Simulation summary

| Compound | Space group | System | Functional | Remark | Net spin on the atom (in its Voronoi cell) [electrons] |
|---|---|---|---|---|---|
| o-HfO2 | Pca2_1, no. 29 | nearest-neighbor Sc_Hf–Al_Hf pair, charge -1, spin 1/2, about C1 symmetry, nucleus: Sc with 7 O at 2.04 to 2.57 Å, part of the defect, 2.57 Å from the atom with the most spin | r²SCAN on HSE06 geometries | this charge is never the stable one; the electron may be partly the host's own | -0.003 |
| 3C-SiC | F-43m | Fe on Si's site, 3C polytype, charge +2, spin 1, about Td symmetry, nucleus: C with 4 Si at 1.87 to 1.90 Å, 3.62 Å from the atom with the most spin, mean of 12 alike | r²SCAN on HSE06 geometries | may be spin-contaminated | 0.001 |